Compound; Symmetry; Case; Method; Remark; Result
BaTeSe₃ (011); Pnma; outermost layer a half layer of Te, subsurface Se, from the bulk band edges; HSE06; -; IP 5.7 eV
C₄H₁₄F₂N₂O₁₀P₂U₂ (001); P-1; outermost layer H (out of NHF), subsurface NF (out of NHF) and H; r2SCAN+rVV10; -; surface energy per unit area 0.5 J/m²
Sr₇GeN₆; Pbcn; Li_Sr center, site 8d at 0.04 0.24 0.52; DD-RSH-CAM; -; "acceptor ionization energy (0/-) 0.98 eV; E_CBM - E(0/-) 1.53 eV"
KHg2NpBr8; P-1; -; r2SCAN+rVV10; -; theoretical band gap E_g 0.8 eV
CuGa₂AsS₂; I-4m2; O_As center, in the growth that favours it most; r2SCAN with HSE06 band edges; -; ΔH_f (E_F = E_VBM + E_g/2) 1.46 eV
Cr₃TiTe₈; R-3m; -; r2SCAN+rVV10; -; mean atomic volume 27 Å³/atom
AgMg₂InS₄; I-42m; -; r2SCAN; -; formation enthalpy -1.1 eV per atom
Ca3Cu2Zn2As4; P-3m1; La on Ca's site, site 1a at 0 0 0; r2SCAN with HSE06 band edges; -; "E(+/0) - E_VBM 0.35 eV; donor ionization energy (+/0) 0.32 eV"
InGaZnO₄; P2/m; Vac_In-N_O pair, an ordered alloy; r2SCAN; N_O–v_In(+2) may not be converged; E(2+/+) - E_VBM 1.18 eV
GeSi₆₄ (100); P-43m; outermost layer Si (out of 8 Si), subsurface 8 Si, 8 Si and 8 Si and, on the other side, outermost layer 7 Si (out of 8 Si), subsurface GeSi₈, 8 Si and 8 Si; r2SCAN; -; "surface energy γ̄ (mean of top and bottom surfaces) 1.27 J/m²; half the trace of the mean surface stress tensor (tensile positive) 0.9 N/m"
chalcopyrite GaAs₀.₅P₀.₅; -; O_As center; r2SCAN with HSE06 band edges; -; "zero-phonon line (ZPL) for electron capture at q = 0 1.09 eV; relaxation energy for electron capture in charge state 0 0.49 eV; average vibrational quantum for electron capture by a centre of charge 0 10 meV; lower-bound estimate of the Huang–Rhys parameter S for electron trapping in charge state 0 47.4; classical energy barrier to non-radiative electron capture by the defect in charge state 0 0.18 eV; emission peak energy for radiative electron capture in charge state 0 0.60 eV"
ZnP₄; P4₁2₁2; self-localized hole; r2SCAN; no self-trapped carrier was found; self-trapping energy E_ST 0.00 eV
KPb₂Br₅ (112); I4/mcm; outermost layer a half layer of Br, subsurface a half layer of K₂Pb₂, Br, a half layer of Br and Pb, from the bulk band edges; r2SCAN+rVV10; -; electron affinity (EA) 3.0 eV
MnPd₄ (101); I4/m; outermost layer Pd, subsurface Pd, Pd and Pd; r2SCAN; -; work function φ 4.8 eV
BaMg₂P₂; P-3m1; C_P center; r2SCAN+rVV10 with HSE06 band edges; -; "E(+/0) - E_VBM 0.22 eV; donor ionization energy (+/0) 1.57 eV; acceptor ionization energy (0/-) 0.80 eV; E_CBM - E(0/-) 0.99 eV"
defect chalcopyrite ZnGa₂Te₄; -; Hᵢ center; DD-RSH-CAM; -; "E(+/-) - E_VBM 1.18 eV; E_CBM - E(+/-) 0.79 eV"
KNa₂FeO₃ (100); Pnma; outermost layer a half layer of Na₄O₂, subsurface KFeO, from the bulk band edges; HSE06; -; electron affinity (EA) 0.0 eV
Rb2Li14Pb3O14; Immm; Ce on Pb's site, site 4i at 0 0 0.23, in the growth that favours it most; r2SCAN with HSE06 band edges; -; ΔH_f (E_F = E_VBM + E_g/2) -0.05 eV
BaY₂S₃ (10-10); P-3m1; outermost layer S (out of YS), subsurface Y (out of YS) and BaS; r2SCAN; -; surface relaxation Δz of the outer S atoms (relative to the slab center, outward positive) -0.11 Å
TaHSeS; R3m; -; r2SCAN+rVV10; -; "energy cost of exfoliation per unit area (ΔE_exf) 21.3 meV/Å²; E_exf per atom 53 meV/atom; E_exf (lower-energy stacking) 21.9 meV/Å²; vacuum level difference between the two sides of the monolayer 0.53 eV"
C₆H₇N₃O₃; P2₁2₁2₁; Vac_H center, site 4a at 0.05 0.38 0.37, in equilibrium with the phases into which the crystal would decompose; r2SCAN+rVV10 with HSE06 band edges; -; "formation energy at the VBM for charge state +1 -0.13 eV; formation energy at the VBM for charge state 0 1.33 eV; formation energy at the VBM for charge state -1 4.33 eV"
YTa₃O₉; P2₁/m; Vac_Y center; r2SCAN with HSE06 band edges; By its imaginary polar vibration the perfect crystal would distort at 0 K, and these numbers are for the undistorted form; "zero-phonon line (ZPL) for electron capture at q = +1 3.41 eV; relaxation energy for electron capture in charge state +1 1.75 eV; average vibrational quantum for electron capture by a centre of charge +1 83 meV; classical energy barrier to non-radiative electron capture by the defect in charge state +1 0.39 eV; emission peak energy for radiative electron capture in charge state +1 1.65 eV; emission FWHM at 300 K for electron capture in charge state +1 0.94 eV"
BaSrNi3; P3m1; -; r2SCAN+rVV10; -; "energy cost of exfoliation per unit area (ΔE_exf) 48.1 meV/Å²; E_exf per atom 140 meV/atom; monolayer density of states at the Fermi level 0.76 per eV per atom; vacuum level difference between the two sides of the monolayer 0.35 eV; net moment μ_net of the free-standing layer 1.16 μB per formula unit"
In₂Ti₂O₇; C2/m; Vac_Ti center, in the growth that favours it most; r2SCAN with HSE06 band edges; further charges may be stable; "formation energy at the VBM for charge state -2 11.20 eV; formation energy at the VBM for charge state -3 14.61 eV; formation energy at the VBM for charge state -4 17.49 eV"